Simulation summary

| Crystal | Symmetry | System | Theory | Remark | Result |
|---|---|---|---|---|---|
| RaTe | Fm-3m, cubic | - | DFT-HSE06 | - | atomic volume 47.4 A^3/atom |
| InSb3SeSTe4 | Pm, monoclinic | - | HLE17 | doubtful | hole effective mass (harmonic mean over directions) 0.313 m_0 |
| Fe2TlS2 | I4/mmm, tetragonal | - | DFT-PBEsol | - | average DOS within approximately ±0.2 eV of the Fermi level 0.297 states/eV per atom |
| PdAg4Sn | C2/m, monoclinic | (110) facet, 7.6 Å film | DFT-r2SCAN | - | average nearest-neighbor distance ⟨d_NN⟩ 2.761 angstrom; separation of the film's two opposite outermost atomic planes 6.032 angstrom; shortest interatomic contact 2.749 angstrom |